First-principles data

We ran PBEsol on a single Rh adatom on Rh(100) (remark: the same calculation in r2SCAN+rVV10 missed its lab check on barriers) and found that its adatom migration barrier for hopping in the most favorable direction is 1.012 eV and its exchange-mechanism migration barrier of the adatom at the surface is 1.326 eV. When a lone Mn ad-atom on Ag(111) is calculated with r²SCAN+rVV10 (remark: this method missed its lab check on barriers), the adatom migration barrier for hopping in the most favorable direction is 0.048 eV. We ran PBEsol on a single Mn adatom on Cu(111) (remark: the same calculation in r2SCAN+rVV10 missed its lab check on barriers) and found that its adatom migration barrier for hopping in the most favorable direction is 0.030 eV. We ran rev-vdW-DF2 on a single Ru adatom on bare C54-TiSi2(001) (remark: the same calculation in r2SCAN+rVV10 missed its lab check on barriers; the adatom is metastable, as it's lower once it enters or rearranges the surface; it may sink or react before it hops; probably depends on the cell's size; the thin slab distorts; the surface is metastable, as it has a lower form) and found that its adatom migration barrier for hopping in the most favorable direction is 0.441 eV and its hopping diffusion barrier E_hop along the next-easiest direction after the easiest is 0.497 eV. When an individual O atom on an uncovered GaN(101̄0) substrate is calculated with PBEsol (remark: the same calculation in r2SCAN+rVV10 missed its lab check on barriers; the program warned about an electronic state), the adatom migration barrier for hopping in the most favorable direction is 1.221 eV. We ran r²SCAN+rVV10 on a single ruthenium adatom on molybdenum (110) subjected to 3% in-plane biaxial compression (remark: not checked against measurements) and found that its adatom migration barrier for hopping in the most favorable direction is 0.759 eV. When a single Rh adatom on bare TiN(111), ending in Ti is calculated with r²SCAN+rVV10 (remark: this method missed its lab check on barriers; the program warned about an electronic state; the slab's magnetism may be an artefact), the adatom migration barrier for hopping in the most favorable direction is 0.214 eV. We ran HSE06//r²SCAN+rVV10 on one Ir atom adsorbed on Si(111) with each topmost Si atom capped by a single Cl (remark: the same calculation in r2SCAN+rVV10 missed its lab check on barriers; it lies within the top layers, so is no ordinary adatom; the saddle lies beneath the surface; may depend on the cell and k-mesh) and found that its adatom migration barrier for hopping in the most favorable direction is 0.435 eV. We ran PBEsol on a single Mo adatom on Ta(110) with Sn in a quarter of its top layer (remark: not checked against measurements; the added element's arrangement is assumed) and found that its adatom migration barrier for hopping in the most favorable direction is 1.621 eV and its exchange-mechanism migration barrier of the adatom at the surface is 0.924 eV. When a single Mo adatom on W(110) with Mn in a quarter of its top layer is calculated with PBEsol (remark: not checked against measurements; the added element's arrangement is assumed), the adatom migration barrier for hopping in the most favorable direction is 1.377 eV. We ran RPBE on a single W adatom on Ru(0001) with Si in a quarter of its top layer (remark: not checked against measurements; the added element's arrangement is assumed) and found that its adatom migration barrier for hopping in the most favorable direction is 0.624 eV and its exchange-mechanism migration barrier of the adatom at the surface is 0.553 eV. When an isolated Mo adatom on Ir(111) under 1.5% biaxial tensile strain is calculated with r²SCAN+rVV10 (remark: not checked against measurements), the adatom migration barrier for hopping in the most favorable direction is 0.604 eV. When a single Co adatom on 4H-SiC(0001), with one H on each top Si atom is calculated with rev-vdW-DF2 (remark: the same calculation in r2SCAN+rVV10 missed its lab check on barriers), the adatom migration barrier for hopping in the most favorable direction is 0.654 eV.